{"formula": "triclinic ordered GeSe0.875S0.125", "sg": "P-1, #2", "xc": "HSE06 hybrid DFT", "calculated bandgap energy [eV]": 1.4}